Computed values

With GGA-PBEsol, we obtain for t-phase ZrO2 (P42/nmc) doped with 12.5% Sc (cation-site basis) and 6.25% F (anion-site basis) (unstressed, disorder represented by a single Zr28Sc4O60F4 quasirandom cell) (remark: the same calculation in r2SCAN+rVV10 missed its lab check; the tetragonal cell has distorted in this method) an energy relative to the polar orthorhombic Pca2_1 phase of 30.8 meV per formula unit.

Calculations on scandium and tantalum co-doped tetragonal-phase HfO2 (P42/nmc), at 12.5% and 12.5% of cation sites, respectively (unstressed, disorder represented by a single Hf24Sc4Ta4O64 quasirandom cell) with LDA (remark: the same calculation in r2SCAN+rVV10 missed its lab check; the tetragonal cell is distorted, and is tetragonal only on average) yield an energy relative to the polar orthorhombic Pca2_1 phase of 62.6 meV per formula unit.

Calculations on orthorhombic antipolar ZrO2 (space group No. 61, Pbca) containing aluminum on 12.5% of its cation sites and charge-balancing oxygen vacancies on 3.12% of its O sites (unstressed, disorder represented by a single Zr28Al4O62 quasirandom cell) with GGA-PBEsol (remark: not checked against measurements; the polar phase is strongly distorted) yield an energy relative to the polar orthorhombic Pca2_1 phase of 33.7 meV per formula unit.

With r²SCAN, we obtain for antipolar orthorhombic (Pbca) Hf0.5Zr0.5O2 co-doped with 12.5 cat.% Gd and 12.5 cat.% Ta (unstressed, disorder represented by a single Hf12Zr12Gd4Ta4O64 quasirandom cell) (remark: not checked against measurements) an energy relative to the polar orthorhombic Pca2_1 phase of -8.7 meV per formula unit.